Calculated properties

Co₂Ni₃Cu₂ [R3m, #160], -2% biaxial strain in the (0001) plane by MACE-MPA-0 (machine-learned potential) => average volume per atom 10.9 Å³/atom
Au by WC => density of states within about 0.2 eV of the Fermi energy 0.297 states/eV per atom, average Fermi velocity 13.10 10⁵ m/s
PtSbTe₃ [R3̄m, #166] by vdW-DF2 => average volume per atom 32.5 Å³/atom
PtNiSi [F-43m] by MACE-MPA-0 (machine-learned potential) => lowest q = 0 optical phonon frequency ν_opt (minus sign if imaginary) 134.3 cm-1